{"compound": "CsTeF5", "space_group": "Pnma, No. 62", "method": "r²SCAN", "ε_static (point-charge screening)": 6.0}
{"compound": "ordered ZnSe0.25S0.75", "space_group": "P-43m, No. 215", "method": "HSE06", "computed VBM–CBM gap [eV]": 3.0}
{"compound": "In10Si2O19", "space_group": "Pm, No. 6", "method": "r²SCAN", "net spin moment [Bohr magnetons per atom]": 0.0}
{"compound": "TmCoSi3", "space_group": "Cmmm, No. 65", "method": "r²SCAN", "degree of elongation of the equilibrium particle shape": 1.29, "flatness of the equilibrium crystal habit": 1.009, "percentage of total facet area from the dominant form in the equilibrium morphology [%]": 34, "area-averaged γ of the equilibrium crystal shape (ECS) [J m⁻²]": 1.67, "5 nm particle formation energy [eV per atom]": -0.415, "Wadell sphericity of the Wulff polyhedron": 0.94}
{"compound": "Y3Pt", "space_group": "Pnma", "method": "r²SCAN", "maximum local magnetic moment [μB]": 0.06, "μ_0M_s [T]": 0.06, "absolute spin polarisation at the Fermi level [%]": 15, "energy by which FM order is favored over the best competing order [meV per magnetic atom]": 8}
{"compound": "BeSnP2", "space_group": "I-42d", "system": "(110) surface", "method": "the study of adsorption in HSE06+D4 (starting from r2SCAN's structures)", "E_ads(H) from HSE06+D4 [eV]": -0.77}
{"compound": "Sr2SiS4", "space_group": "P2_1, No. 4", "method": "r²SCAN", "net spin moment [Bohr magnetons per atom]": 0.0}
{"compound": "Gd4Ni3Bi8", "space_group": "P-4m2, No. 115", "method": "r²SCAN", "net spin moment [Bohr magnetons per atom]": 0.0}
{"compound": "Cu2MgSnS4", "space_group": "I-4, No. 82", "method": "r²SCAN", "crystal density [g/cc]": 4.02, "decomposition energy ΔE_d (compound minus competing phases) [meV atom⁻¹]": 20, "cohesive energy [eV per atom]": 3.79}
{"compound": "Ti3Te4", "space_group": "C2/m, No. 12", "method": "r²SCAN", "volume per atom [Å^3/atom]": 25}
{"compound": "TiV2O4", "space_group": "Cmmm, No. 65", "method": "r2SCAN+U", "bulk modulus [GPa]": 127}
{"compound": "4H-Ge", "method": "r²SCAN", "net spin moment [Bohr magnetons per atom]": 0.0}